With r²SCAN+rVV10 on rescaled PBEsol geometries, we obtain for a (0001)-oriented hexagonal Co surface (P6_3/mmc) (unreconstructed) (remark: not checked against measurements) a surface energy γ of 2.5 J m-2. As measured, Co (Fm-3m) has a mean surface energy of 1.95 J/m² (solid-vapour, near melting point).
With RPBE ΔSCF on r²SCAN+rVV10 geometries, we obtain for a C atom (in CO; bonded to O, and to 4 W of the surface) of the adsorbed product of the step Co(C5H5)(CO)* → Co(C5H5)* + CO* (earlier: CoCp(CO)2 dissociates at its bond to CO) on clean (110) surface of tungsten (coverage 0.88 per nm²) (remark: its lab check passed, but had no case like this; the product may have lower forms) an EB(C 1s) (EF = 0, calibrated to one experimental line) of 284.72 eV.
Calculations on the (Au_Si + Ga_Si) complex in Si (charge 0, spin 1, about C3v symmetry, nucleus: Si with 4 Si at 2.35 to 2.36 Å, 7.72 Å from the atom with the most spin, mean of 6 alike) with r²SCAN on HSE06 geometries (remark: the ground state is unsure) yield a Voronoi spin population of the atom of 0.014 electrons.
With r²SCAN ΔSCF on r²SCAN+rVV10 geometries, we obtain for a C atom (bonded to O and S, and to 2 Mo of the surface) of intact adsorbed COS on bare Mo(110) (coverage 0.89 per nm²) (remark: its lab check passed, but had no case like this; partly dissociated, with a bond stretched by over 18%; at best metastable, as a reacted form is lower) an EB(C 1s) (EF = 0, calibrated to one experimental line) of 284.83 eV.
With DFT-HSE06, we obtain for the (N_O + S_O) complex in monoclinic HfO2 (P2_1/c) (in its lowest form at each charge) (remark: not checked against measurements) a change in defect formation energy at -1.5% volumetric strain under hydrostatic deformation, charge state -1, Fermi level at the VBM of 126 meV, a change in defect formation energy at +1.5% volumetric strain under hydrostatic deformation, charge state -1, Fermi level at the VBM of -128 meV, a change in defect formation energy at -2% biaxial strain in the (001) plane for charge state -1, with the Fermi level at the VBM of 749 meV, a change in defect formation energy at +2% biaxial strain in the (001) plane for charge state -1, with the Fermi level at the VBM of -628 meV, a formation energy relative to the unstrained crystal at -1% strain under [100] uniaxial stress, charge -1, Fermi energy at the valence band edge of 65 meV and a formation energy relative to the unstrained crystal at +1% strain under [100] uniaxial stress, charge -1, Fermi energy at the valence band edge of -69 meV.
With HSE06 on r²SCAN geometries, we obtain for an O atom (bonded to 2 In and 2 Ga; to 2 In and 1 Ga without the defect; 2.70 Å from the defect) at interstitial H (charge -1; as a hydroxyl; nearest metals Ga at 2.4 Å, Ga at 2.6 Å, In at 2.7 Å, Ga at 2.9 Å and In at 2.9 Å) in a-InGaO (In:Ga = 1:2) (remark: such values missed their lab check; a learned potential made the glass; metals trap two of the electrons, and in HSE06 such forms are almost never as stable as charge +1; includes a lasting rearrangement of the glass) a nuclear quadrupole coupling constant C_Q of ¹⁷O of -4.34 MHz.
Calculations on Sr_Ga in luzonite AlGa3As4 (P-43m) (an ordered alloy) with DD-RSH-CAM (remark: a lower state may be missing; this method missed its lab check on levels) yield a no-phonon line energy for electron trapping by the defect in charge state 0 of 1.38 eV, a lattice relaxation energy for electron capture by the 0 charge state of 0.10 eV, a ⟨ħω⟩ (e⁻ capture, initial q = 0) of 30 meV, a S (Huang–Rhys, lower bound) for e⁻ capture at q = 0 of 3.5, a classical NMP barrier (e⁻ capture, initial charge state 0) of 3.89 eV and a luminescence band maximum for radiative capture of an electron by the defect with charge 0 of 1.27 eV.
With DFT-HSE06, we obtain for Ba/W co-substituted Pca2₁ ZrO2 (Ba on 3.12% of cation sites, W on 3.12% of cation sites) (stress-free, one quasi-random Zr30BaWO64 cell) (remark: not checked against measurements) a theoretical Eg (counting any defect levels) of 4.2 eV.
With B3LYP-D4/C-PCM, we obtain for the second intermediate in the aqueous cleavage of the Si-Si bond of Si(OH)3-SiH(SiH3)2 (a cluster model of silicon) by HF (3 further explicit waters, etchant at 1 mol/L, associative path; at this point: with the bond broken and a new group on the center) an interatomic distance r(Si-Si) for the bond to the departing group of 4.179 Å, a d(Si–F) of the new bond of 1.609 Å and an angle between the newly bound group and the leaving group at the reaction center of 102 deg.
With r²SCAN-D4/SMD//B3LYP-D4, we obtain for water-induced Si–C bond rupture in a low-κ organosilicate modeled as a Si(OH)3-CH3 cluster in aqueous solution (6 further explicit waters, in pure water, dissociative path) (remark: this method missed its lab check) a Δ‡G at 25 °C (greatest increase from the reactants or any preceding local minimum) of 168.3 kJ/mol and a common logarithm of the transition-state theory (TST) rate per bond per second in pure water at 25 °C of -16.7.
With DFT-r2SCAN, we obtain for a Zn atom (bonded to 4 O; to 5 O without the defect; 2.58 Å from the defect) at an O vacancy holding two H (charge +2; as one H on metal and a hydroxyl; the missing O was bonded to 2 In and 2 Zn; nearest metals Zn at 1.9 Å, In at 2.1 Å, Zn at 2.6 Å, In at 3.0 Å and In at 3.6 Å) in a-InZnO (In:Zn = 1:1) (remark: not checked against measurements; a learned potential made the glass; without the cell's charged background, about 0.2 eV higher per unit of positive charge; with the core hole its sign may differ) an initial-state Zn 1s core-level binding energy shift relative to the Zn average in the defect-free film of 0.23 eV and a change in the atom's initial-state Zn 1s binding energy on introducing the defect of 0.07 eV.
With DFT-r2SCAN, we obtain for the asymmetric 104° (2 -3 5)/(-1 0 -1) GB in MnP-type NiSi with interstitial O (site ranked 49 of 156 from the most stable by a learned potential, 0.79 solute atoms per nm²) (remark: not checked against measurements; may depend on the cell's size) a segregation energy relative to the most stable site in bulk NiSi (negative if bound) of -0.79 eV.
Calculations on O out-diffusion at the Al/Ir-terminated IrAl(110) surface (the most weakly bound atom of an adsorbed layer of 5.9 O atoms/nm² (3 per cell), with the others left on the surface, from its most stable site 2.15 to 4.3 Å deep to that up to 2.15 Å deep) with r²SCAN+rVV10 + harmonic transition-state theory on rescaled rev-vdW-DF2 geometries and vibrations (remark: not checked against measurements; a whole plane shifted sideways, so it may depend on the slab's size; the saddle leads to a state with another adatom moved) yield a base-10 logarithm of the rate constant in s⁻¹ at 200 °C of 6.1, a base-10 logarithm of the rate constant in s⁻¹ at 300 °C of 7.3 and a base-10 logarithm of the rate constant in s⁻¹ at 400 °C of 8.1.
Calculations on C_S in molybdenite (MoS2) (P6_3/mmc) (2H polytype, at the measured lattice, charge -1, C3v symmetry) with RPBE yield a mean C–Mo distance (defect C to 3 Mo neighbours) of 2.045 Å.
Calculations on a surface O atom (bonded to Si, and to Sb of the adsorbate; 0.3 Å below the adsorbate-free surface's top heavy atom; one of 2 alike) beside the adsorbed product of the step O-H* + O-Sb(OEt)2* → (O)2Sb(OEt)* + EtOH (earlier: Sb(OEt)3 binds at O-H and loses OEt as EtOH) on amorphous SiO2 with 4.1 OH per nm² (coverage 0.69 per nm²) with r²SCAN+rVV10 (remark: one small patch, and a learned potential made the glass; the surface is metastable, as it has a lower form; the product may have lower forms) yield an internuclear distance of the oxygen-silicon bond of 1.60 Å and a length of the O-Sb bond to the adsorbed species of 1.97 Å.
Calculations on the reaction Zr(CH3COO)* + 3 F* → Zr vacancy + ZrF3(CH3COO)(g) at a top Zr atom (originally bonded to 6 F; already out on the surface, 6.4 Å from its lattice site) on fluorinated monoclinic ZrO2(-111), with 18.0 F per nm² (in a rebuilt form of the surface, 1.33 nm² cell) with rev-vdW-DF2//r²SCAN+rVV10 (remark: not checked against measurements; the surface has many rebuilt forms, and lower ones may exist; the surface is metastable, as it has a lower form) yield an E_des(etch product) of 2.56 eV.
With r²SCAN+rVV10, we obtain for the band of the Al-N stretch of NH2 bonded to Al (one mode per cell) at the reacting site after the step N-H* + SiMe3(NMe2) → N-SiMe3* + HNMe2 on NH2/H-terminated AlN(10-10) (one NH2 on each surface Al, one H on each surface N) (0.9 nm² cell) (remark: not checked against measurements; the product may have lower forms) an out-of-plane IR intensity per cell of 22 km/mol.
With transition-state theory on r²SCAN+rVV10, we obtain for the reaction H2O(g) → OH* + H* (dissociative adsorption; OH goes to the Ga atom and H to the As atom) at two bonded surface atoms (bare Ga and bare As) on clean GaAs (110) facet (1.35 nm² cell) (remark: this method missed its lab check on barriers) a lg(r/s⁻¹) per free surface site, gas → TS, 1 Torr, 400 °C of -1.1, a lg(r/s⁻¹) per free surface site, gas → TS, 1 Torr, 550 °C of -0.4, a lg(r/s⁻¹) per free surface site, gas → TS, 1 Torr, 700 °C of 0.1, a log10 of the rate constant in s⁻¹ from the adsorbed state at 400 °C of 2.7, a log10 of the rate constant in s⁻¹ from the adsorbed state at 550 °C of 4.6 and a log10 of the rate constant in s⁻¹ from the adsorbed state at 700 °C of 5.9.
Calculations on a ferroelectric Pca2_1 Hf0.5Zr0.5O2(001) film sandwiched between Ti-terminated TiN(111) electrodes under short-circuit conditions (8 cation planes thick, ordered alloy, rock-salt TiN strained to fit the film, abrupt single-domain model, polarization counted from cubic fluorite, with Ta in place of all the outermost cations and 1/2 O added for each outermost cation at its top interface, polarized away from the top interface) with LDA on r²SCAN+rVV10 geometries (remark: the same calculation in HSE06 missed its lab check; the film became distorted at an interface) yield an n-type SBH (polarization away from the interface) of 1.12 eV, an electron SBH at the interface on the head side of the polarization vector of 0.26 eV, a Φp (P pointing away from the interface) of 2.83 eV and a hole Schottky barrier height with polarization pointing toward the interface of 3.69 eV.
With rev-vdW-DF2, we obtain for cyclo[CCH2CHCHCCHCHCH]* + O* → cyclo[CCHCHCHCCHCHCH]* + OH* on Rh(100) (remark: not checked against measurements) a ΔEr (each adsorbed species calculated separately) of -0.17 eV.
Calculations on a Ge dangling bond (backed by three Ge) near the interface of GeO2 on Ge(001) (0.9 Å into the Ge from interface 1, total charge 0, reaction: Ge-H → bare Ge + H in a nearby bond) with DFT-r2SCAN (remark: one path at one site in one model; only H's modes are counted; not checked against measurements) yield a zero-point energy correction to the forward activation energy, with hydrogen of -0.060 eV, a zero-point correction to the forward migration or reaction barrier for ²H of -0.042 eV, a ΔZPE‡_rev (H) of -0.042 eV, a ZPE(transition state) − ZPE(final state) for deuterium of -0.030 eV, a change in reaction energy due to zero-point energy, for hydrogen of -0.018 eV and a ΔE_ZPE (reaction, D) of -0.013 eV.
With DD-PBE0, we obtain for interstitial Cl in amorphous Ga-Zn oxide (Ga:Zn = 5:1) (at a site where it rests at charge -1 as a chloride ion, with Cl bonded to Zn at 2.35 Å, Ga at 2.52 Å, Fermi level at the conduction band minimum, against ½Cl2) (remark: a learned potential made the glass; not checked against measurements; one site in one model; includes a lasting rearrangement of the glass) a defect formation energy E^f[X^q] for q = -1 of -1.58 eV.
Calculations on an O atom (bonded to 4 In; 3.83 Å from the defect) at interstitial H (charge -1; as H on metal; nearest metals In at 1.8 Å, In at 2.1 Å, In at 2.8 Å, Ga at 3.1 Å and In at 3.2 Å) in amorphous mixed oxide of indium, gallium and zinc in the atomic proportions 2:1:1 with DFT-r2SCAN (remark: such values missed their lab check; a learned potential made the glass; usually not the lowest form at this charge) yield a nuclear quadrupole coupling constant C_Q of ¹⁷O of -3.10 MHz and a quadrupole asymmetry parameter η of 0.53.
With DFT-r2SCAN, we obtain for the hcp Zr twin boundary with twin plane (21-31) (remark: this method missed its lab check; may depend on the cell's size) a grain boundary energy per unit area of 0.616 J m-2 and a ΔV/A of 0.04 Å.